Simulation summary

r²SCAN gives the zirconium silicide Zr₅Si₄ (space group Pnma, no. 62) a mean energy of a set of vacancies of 2.23 eV. r2SCANh gives the calcium tin niobium oxide CaSn₇Nb₈O₂₈ (space group C2, no. 5) a net magnetic moment of 0.0 μB per atom. r²SCAN gives the (201̄) facet of Sr₃CuZn₃ intermetallic (space group C2/m, no. 12) a work function of 2.4 eV. r2SCAN+rVV10 gives Sr₅Bi₃ intermetallic (space group P6₃/mcm, no. 193) (remark: the magnetic order is undecided) a largest atomic moment of 0.06 μB, a magnetisation of 0.04 T and a size of the spin polarisation at Fermi level of 27 %. r²SCAN gives the indium aluminum nitride InAlN₂ (space group P1, no. 1) (spin-unpolarized) a formation energy of -0.8 eV per atom. r²SCAN gives Ca3NdMn4O12 (space group Pm) a density of 5.27 g/cm³, an energy above competing phases of -1 meV/atom and a states at Fermi level of 0.11 per eV per atom. r²SCAN predicts that Ca₃Cd₃Ga₈ intermetallic (space group Immm, no. 71) has a formation energy of -0.4 eV per atom. r2SCAN+rVV10, against HSE06's band edges predicts that Ge on As's site in monoclinic As2Se3 (space group P21/c) has a defect's deepest level, from the nearer band edge of 0.73 eV, a defect's donor level, below the conduction-band bottom of 1.30 eV, a defect's acceptor level, above the valence-band top of 0.73 eV, a defect's classical barrier to capture of 0.31 eV and a peak energy of the acceptor's emission of 0.78 eV. LDA gives the tungsten silicide W₃Si₄ (space group I4/mmm, no. 139) a volume of 13 Å³ per atom. r²SCAN gives the calcium titanium oxide Ca₂TiO₄ (space group I4/mmm, no. 139) a formation energy of -3.4 eV per atom. r²SCAN gives the (110) facet of lanthanum zinc germanide LaZn₃Ge (space group I4mm, no. 107) a surface energy of 1.2 J/m². r2SCAN+rVV10 gives the (11-20) surface of K4MgBr6 (space group R-3c) an ionization potential of 6.0 eV. r2SCAN+rVV10 gives the (100) facet of scandium indium sulfide Sc₃InS (space group Pnma, no. 62) a surface energy of 1.4 J/m². r²SCAN predicts that CuAg (space group P4/nmm) has a density of 9.89 g/cm³, an energy above competing phases of 39 meV/atom, a cohesive energy of 3.34 eV/atom and a states at Fermi level of 0.28 per eV per atom. Experiment gives CuAg (amorphous) a density of 9.75 g/cm³ (metallic glass). r²SCAN predicts that Ti4P3 (space group I-43d) has a shear modulus of 83 GPa and a Young's modulus of 213 GPa. r2SCAN+rVV10 predicts that the (101) facet of silver mercury gallium sulfide AgHg₂GaS₄ (space group I4̄2m, no. 121) has a surface energy of 0.4 J/m². r²SCAN predicts that the (113) facet of ScPd₂In₄ intermetallic (space group P4/mmm, no. 123) has a surface energy of 1.0 J/m². HSE06+D3 gives the indium aluminum arsenide InAlAs₂ (space group R3m, no. 160) a formation energy of -0.4 eV per atom. RPBE gives the (100) facet of nickel gallium oxide Ni₂GaO₄ (space group Fd3̄m, no. 227) (slab: large) an adsorption energy of H by RPBE of -1.08 eV. r²SCAN predicts that the (130) facet of thorium nickel silicide ThNi₅Si₃ (space group Cmcm, no. 63) (spin-unpolarized) has a work function of 4.1 eV. r²SCAN gives the (112̄2) HfSbH surface (space group P6̄m2, no. 187) an ionization potential of 4.3 eV. r²SCAN gives La₂Al₂Sn intermetallic (space group Cmcm, no. 63) a shear modulus of 40 GPa and a Young's modulus of 99 GPa. the study of doping limits (r2SCAN, against HSE06's band edges) predicts that GePN₃ (space group P2₁, no. 4) has a p-type doping limit above the valence-band top of 2.09 eV. HSE06 gives Ca₃AsP₂ (space group P6̄2m, no. 189) a formation energy of -1.2 eV per atom. G0W0@r2SCAN (with r2SCAN's spin-orbit coupling added) predicts that the potassium zinc scandium telluride KZnScTe₃ (space group Cmcm, no. 63) has a calculated least direct gap by G0W0 with spin-orbit coupling of 2.03 eV and a calculated excess of the least direct gap over the band gap by G0W0 with spin-orbit coupling of 0.02 eV. r²SCAN gives Al7HfTa16O48 (space group Fmmm) a formation energy of -3.1 eV per atom. DD-r2SCANH with spin-orbit coupling predicts that Ag₂ZnAlF₇ weberite has an excess of the least direct gap over the band gap by DD-r2SCANH of 0.04 eV. r²SCAN gives Ga₇Si₈AsO₂₈ (space group P1, no. 1) a bulk modulus of 117 GPa. r2SCAN+rVV10 predicts that the lanthanum bismuth selenide LaBi₃Se₆ (space group P2₁/m, no. 11) has an elongation of the equilibrium shape of 1.32, a flatness of the equilibrium shape of 1.12, a share of the equilibrium shape on its main form of face of 20 %, a mean surface energy of the equilibrium shape of 0.46 J/m², a formation energy of a 5 nm particle of -0.806 eV per atom and a sphericity of the equilibrium shape of 0.924. r²SCAN predicts that NbFeAl (space group Amm2) has a largest atomic moment of 2.42 μB, a magnetisation of 0.26 T, a size of the spin polarisation at Fermi level of 24 % and a lead of parallel spins over the best other order of -37 meV per magnetic atom. r2SCAN+rVV10 gives HfSe₃ (hafnium triselenide) (space group P2₁/m, no. 11) a density of 7.30 g/cm³, an energy above competing phases of -14 meV/atom and a cohesive energy of 4.87 eV/atom. r2SCAN, against HSE06's band edges predicts that a Ge substitutional on P (GeP) in Be₂Sn₂AsP₃ (space group C2, no. 5) has a defect's acceptor level, above the valence-band top of 0.27 eV, a defect's deepest level, from the nearer band edge of 0.27 eV, a peak of the defect's emission of 1.06 eV and a defect's classical barrier to capture of 1.83 eV.